PBEsol gives the band of the C-C stretch of CH3 bonded to C (mixed with the N-C stretch of CH2 bonded to C and N; rock of CH3 bonded to C; the lower in wavenumber of 2 such; one mode per cell) at the reacting site before the step O-Hf(NEtMe)(OH)2* + H2O → O-Hf(OH)3* + HNEtMe (earlier: Hf(NEtMe)4 binds at O-H and loses NEtMe as HNEtMe, then H2O replaces the grafted group's NEtMe with OH, releasing HNEtMe (twice)) on (101)-oriented alpha-cristobalite SiO2 with 4.9 Q3 Si-OH surface sites per nm² (cell area 1.6 nm²) (remark: not checked against measurements) an infrared band strength per cell for out-of-plane polarisation of 24 km/mol.